Computed values

NbTeBr3 in P2/c, Se substituting for Te, 1 in 8
functional: r2SCAN+D3(BJ)
substitution energy: -0.41 eV

Zr5NbC5 in C2/m, No. 12, Hf substitutional on Zr (site 1 of 3), 1 in every 15 substituted
functional: DFT-PBEsol
remark: doubtful: it relaxed to a cell whose proportions differ from the given one's by over 8%
substitution energy: -0.05 eV

Mg6ZnGa in I4/mmm, No. 139, Li substitutional on Ga, 1 in every 5 substituted
functional: optB88-vdW
remark: doubtful: it includes the strain energy of another functional's geometry
substitution energy: -0.10 eV

InGa6As7 in R3, No. 146, Sb substitutional on As (site 2 of 3), 1 in every 14 substituted
functional: DFT (LDA)
remark: doubtful: it includes the strain energy of another functional's geometry
substitution energy: 0.53 eV